Compound & Space group & Method & Result \\
\hline
TaVFe₆ & P4/mmm & r2SCAN meta-GGA & cell volume per atom 12.5 Å³/atom \\
TlCrS₂ & P3̄m1 & r2SCAN+rVV10 & ρ 6.49 g/cm3; decomposition energy (negative if stable) 5 meV/atom; cohesion energy 3.91 eV/atom \\
Yb₂SbF₇ & Cmcm & GGA-PBE & formation energy per atom -3.07 eV/atom \\
ScPd2Si2 & I4/mmm & r2SCAN meta-GGA & magnetization M 0.00 μ_B/atom \\
Ag₃Mg₈Al₃S₁₄ & C2/m & HSEsol & magnetization M 0.00 μ_B/atom \\
Sr2BeN2 & C2/m & r2SCAN meta-GGA & ρ 3.97 g/cm3; decomposition energy (negative if stable) 100 meV/atom; cohesion energy 4.28 eV/atom \\
NaBeP & Pnma & DD-RSH-CAM & calculated bandgap difference (lowest direct − fundamental, DD-RSH-CAM) 0.18 eV \\
BePO₃F & C2/m & r2SCAN+rVV10 & ρ 2.58 g/cm3; decomposition energy (negative if stable) 14 meV/atom; cohesion energy 5.58 eV/atom \\
Na₂CdO₂ & C2/c & r2SCAN+U & formation energy per atom -1.41 eV/atom \\
K2NiF4-type Ca₂GeO₄ & I4/mmm & HSE06 hybrid DFT & magnetization M 0.00 μ_B/atom \\
KPbF3 & R3c & HSE06+D3 & formation energy per atom -2.58 eV/atom \\
Au₂BeInAl & P6₃mc & r2SCAN meta-GGA & cell volume per atom 18.5 Å³/atom \\
NaCu6As2Se & Cm & r2SCAN meta-GGA & calculated band gap E_g 0.00 eV \\
CaCo₂B₂ & P6₂22 & r2SCAN meta-GGA & ρ 5.02 g/cm3; decomposition energy (negative if stable) 55 meV/atom; cohesion energy 5.07 eV/atom; total DOS at the Fermi energy 0.20 per eV per atom \\
CsFeF4 & I41/a & r2SCAN+U & cell volume per atom 20.4 Å³/atom \\
BiAlO₃ & R3̄ & HSE06 hybrid DFT & calculated band gap E_g 4.07 eV \\
BaCuO₂ & Cmcm & r2SCAN+rVV10 & cell volume per atom 15.9 Å³/atom \\
NbSeBr₂ & C2/m & HSE06 hybrid DFT & calculated band gap E_g 1.41 eV \\
Ti₄O₅ & I4/m & r2SCAN meta-GGA & ρ 5.00 g/cm3; decomposition energy (negative if stable) 55 meV/atom; cohesion energy 6.61 eV/atom; total DOS at the Fermi energy 0.39 per eV per atom \\
La₂CoSn₄ & P1̄ & r2SCAN meta-GGA & magnetization M 0.00 μ_B/atom \\
Na₂MgC₄ & P4₂/nnm & r2SCAN meta-GGA & formation energy per atom 0.17 eV/atom \\
Mn₃Fe₂CoAs₃ & Amm2 & GGA-PBE & maximum local magnetic moment 3.02 μ_B; magnetization 1.20 T; absolute spin polarisation at the Fermi level 50 %; energy change from FM to the most stable non-FM ordering 79 meV per magnetic atom \\
Ruddlesden–Popper Li₂La₂Ti₃O₁₀ & - & GGA-PBEsol & formation energy per atom -3.16 eV/atom \\
CuScTi₂S₆ & R3̄ & r2SCAN+rVV10 & ρ 3.57 g/cm3; decomposition energy (negative if stable) 39 meV/atom; cohesion energy 5.16 eV/atom \\